Computed values

crystal  system  functional  remark  segregation energy from a substitutional site in bulk Ir (negative if bound) (most stable site) [eV]
Ti solute atom at the [001] symmetric tilt Σ5 (310) grain boundary in face-centred cubic Ir  one solute atom per 0.94 nm²  r²SCAN  this method missed its lab check  -0.24